First-principles data

Crystal	Space group	Case	Method	Remark	Result
Sc3Rh2Al	P4/mmm	(110) surface, 4.6 Å film	HSE06	doubtful	N(E) within ~0.2 eV of EF 0.516 states/eV per atom
Sb₄Se₃Te₃	Immm, no. 71	(010) surface, 6.0 Å thin film	HISS	doubtful	N(E) within ~0.2 eV of EF 0.566 states/eV per atom
Nb2Te	P4/nmm	sheet, 1 layer	HSE06+D3(BJ)	-	N(E) within ~0.2 eV of EF 0.607 states/eV per atom
Fe₄MoTa	-	film with its surfaces parallel to the (101̄0) planes, thickness: approx. 8 Å	v2-sregTM	-	N(E) within ~0.2 eV of EF 1.174 states/eV per atom; spin polarization P close to the Fermi level -13.45 %; largest single-site spin moment (m_max) 2.416 Bohr magnetons